Calculated properties

| Formula | System | Theory | Remark | Segregation energy at the most stable site, relative to an interstitial site in bulk W (negative = favorable segregation) [eV] |
|---|---|---|---|---|
| H at the Σ3 (111)[1-10] symmetric tilt grain boundary of bcc W | 0.70 nm² per solute atom | RPBE | the same calculation in r2SCAN missed its lab check | -1.11 |